Calculated properties

We ran r2SCAN+rVV10 on CsLa2AgTe4 [Cmcm] and found that its compression modulus is 34 GPa.